Compound  Symmetry  Case  Functional  Result
Nb3Mo2  I4/mmm  -  r2SCAN  lattice constant a 3.229 Å; c 16.22 Å
Sc4RhCo2Zn  R-3m  Pt substituting for Rh, 1 in 4  r2SCAN  lattice constant a 4.546 Å; c 22.41 Å; mean distance between the dopant and its 8 nearest neighbours 2.789 Å; volumetric strain based on volume per atom 0.411 %
BeCuGaSe3  Cm  -  HSE06  lattice constant a 12.77 Å; b 3.841 Å; c 5.506 Å; ρ_calc 5.167 g cm⁻³; mean nearest-neighbour distance 2.285 Å; lattice parameter β (conventional cell) 115.5 °
Mo₉Pt₂Ag  #10  point defect Nb(Mo) (site 2 of 4), 1 out of 18  r2SCAN  lattice constant a 5.614 Å; b 3.951 Å; c 8.874 Å; mean distance between the dopant and its 12 nearest neighbours 2.839 Å; volumetric strain based on volume per atom 0.682 %